r2SCAN run on KSb(PO4)2 in R-3, at 300 K finished: cubic force at classical thermal amplitudes (% of harmonic) = 14, four-phonon share of heat-carrying phonon scattering in per cent = 24, percent of lattice heat conduction due to interband phonon tunneling = 13
r2SCAN run on ZnSc2GeO6 in R3, temp. 600 K finished: cubic force at classical thermal amplitudes (% of harmonic) = 21, four-phonon share of heat-carrying phonon scattering in per cent = 20, percent of lattice heat conduction due to interband phonon tunneling = 25
r2SCAN run on cubic YOF in F-43m, temp. 600 K finished: cubic force at classical thermal amplitudes (% of harmonic) = 21, four-phonon share of heat-carrying phonon scattering in per cent = 10, percent of lattice heat conduction due to interband phonon tunneling = 8
r2SCAN+rVV10 run on KErS2 in R-3m, at 300 K finished: cubic force at classical thermal amplitudes (% of harmonic) = 20, four-phonon share of heat-carrying phonon scattering in per cent = 7, percent of lattice heat conduction due to interband phonon tunneling = 1